DFT results

* trigonal InO8ScW2 (space group P-3m1): SOGGA (remark: doubtful: it includes the strain energy of another functional's geometry) formation energy -2.21 eV/atom
* InGa5N3PAs2 (space group Cm): PET-OMAD-S (machine-learned potential) formation energy -0.05 eV/atom
* monoclinic AsPSr2Zn (space group P2_1/m), (100) facet, 7.0 Å thick layer: SOGGA IP 3.05 eV
* monoclinic BaBiGePt2 (space group P2_1/m): PET-MAD-S 1.6 (machine-learned potential) volume 23.5 Å³ per atom
* hexagonal Hf3In3Zr (space group P6_3/m), (0001) facet, 7.5 Å thick layer: MACE-MPA-0 (machine-learned potential) γ_surf 1.10 J/m2
* hexagonal BaInPd (space group P-62m), (10-10) facet, 6.7 Å thick layer: DFT-PBEsol computed E_g 0.00 eV
* monoclinic MnNa2S4Ti (space group P2/m), Fe(Mn) defect, 1 in every 4 substituted: r²SCAN+rVV10 (remark: doubtful) spin polarisation near the Fermi level 37.27 %, total spin magnetic moment of the cell 0.770 Bohr magnetons
* tetragonal AsB4Ge4P3Si4 (space group P-4): PET-OMat-S (machine-learned potential) incompressibility 104 GPa
* monoclinic AgITe (space group C2/m): HISS+SOC (remark: doubtful) hole conductivity effective mass (directional harmonic mean) 0.271 mₑ
* rhombohedral Ag6Al (space group R-3), (11-20) facet, 11.3 Å thick layer: DFT-HSE06 electronic DOS in a window of about ±0.2 eV centered on the Fermi energy 0.271 states/eV per atom
* orthorhombic Ba2CrF6 (space group Cmce): DFT-r2SCAN volume 15.6 Å³ per atom
* tetragonal hafnium diantimonide (space group P4/nmm), V(Hf) (q = 0) defect, 24-site supercell: DFT-r2SCAN mean outward displacement of first-shell atoms from the defect site 0.017 Å, displacement d_max of the most displaced host atom 0.102 Å